V5Ti (space group Cmmm); LDA; DOS within ~0.2 eV of EF: 1.756 states/eV per atom
Ni2Si (space group P4/nmm), (100) face, thickness t = 5.1 Å; GGA-PBEsol; DOS within ~0.2 eV of EF: 0.487 states/eV per atom
Cu6NiPt5 (space group Immm), (001) face, thickness t = 5.7 Å; HSE (remark: doubtful); DOS within ~0.2 eV of EF: 0.262 states/eV per atom
GaMn2W (space group Fm-3m), (110) face, thickness t = 8.3 Å; LDA; DOS within ~0.2 eV of EF: 0.831 states/eV per atom; spin polarization P close to the Fermi level: -24.51 %; highest spin magnetic moment among all atomic sites: 1.738 μB
Ga4Rh5Fe (space group P4/mmm); HSE; DOS within ~0.2 eV of EF: 0.260 states/eV per atom; spin polarization P close to the Fermi level: -17.63 %; highest spin magnetic moment among all atomic sites: 3.701 μB
AuScY2 (space group Imm2), (010) face, thickness t = 12.7 Å; LDA; DOS within ~0.2 eV of EF: 1.569 states/eV per atom
AlCu2Ba (space group Pmmn); HSE; DOS within ~0.2 eV of EF: 0.442 states/eV per atom
Zn3Pt (space group Pmmn); OFR2; DOS within ~0.2 eV of EF: 0.282 states/eV per atom
Rh4VMg3 (space group R-3m), (10-10) face, thickness t = 6.2 Å; HISS; DOS within ~0.2 eV of EF: 0.427 states/eV per atom
GaZn2Sc3 (space group P4/mmm); vdW-DF3-opt1; DOS within ~0.2 eV of EF: 0.844 states/eV per atom
Ag3Mg4Ge (space group R-3m), (11-20) face, thickness t = 4.7 Å; GGA-PBEsol; DOS within ~0.2 eV of EF: 0.413 states/eV per atom
GaFe6 (space group R-3m), (0001) face, thickness t = 17.1 Å; HISS (remark: doubtful: the cells may be in different spin or electronic states, so their differences needn't come from the stated change); DOS within ~0.2 eV of EF: 0.169 states/eV per atom; spin polarization P close to the Fermi level: 12.57 %; highest spin magnetic moment among all atomic sites: 3.368 μB
TaAu4 (space group I4/mmm), (110) surface, 4.1 Å film; HSE (remark: doubtful); DOS within ~0.2 eV of EF: 0.523 states/eV per atom
Fe4Mn3 (space group I4/mmm), (101) face, thickness t = 8.2 Å; r2SCAN+rVV10; DOS within ~0.2 eV of EF: 0.813 states/eV per atom; spin polarization P close to the Fermi level: -57.39 %
MnTi2Te6 (space group C2/m), 2D slab, 1 monolayer; rVV10; DOS within ~0.2 eV of EF: 0.460 states/eV per atom; spin polarization P close to the Fermi level: -20.24 %; highest spin magnetic moment among all atomic sites: 2.927 μB
ZnRh3La2 (space group P6_3/mmc), (10-10) face, thickness t = 14.5 Å; v2-sregTM; DOS within ~0.2 eV of EF: 0.692 states/eV per atom
TiLaSb2 (space group P4/nmm), (101) face, thickness t = 11.9 Å; GGA-PBEsol; DOS within ~0.2 eV of EF: 1.039 states/eV per atom
Ag6CaSr2, thin (10-10)-oriented layer, ~7 Å thick ({11-20} of the parent hexagonal lattice); HSEsol (remark: doubtful: the k-mesh, or the interpolation on it, may be too coarse); DOS within ~0.2 eV of EF: 0.250 states/eV per atom
Ru5W (space group P-62m), (10-10) face, thickness t = 12.2 Å; HSE12s; DOS within ~0.2 eV of EF: 0.864 states/eV per atom
NbZr3S8 (space group R-3m), 2D slab, number of layers: 2; v2-sregTM; DOS within ~0.2 eV of EF: 0.420 states/eV per atom
SnHf2Se6 (space group C2/m); rVV10; DOS within ~0.2 eV of EF: 0.115 states/eV per atom
Ir5Ru (space group Cmmm); r2SCAN+SOC; DOS within ~0.2 eV of EF: 0.852 states/eV per atom
Sn6Mg5Ca, thin (010)-oriented layer, approximately 14 Å in thickness, {110}-oriented in the parent tetragonal frame, silver in place of the outermost magnesium; r²SCAN (remark: doubtful); DOS within ~0.2 eV of EF: 0.368 states/eV per atom
Pd3W (space group I4/mmm), (100) face, thickness t = 3.8 Å; TM (remark: doubtful); DOS within ~0.2 eV of EF: 1.108 states/eV per atom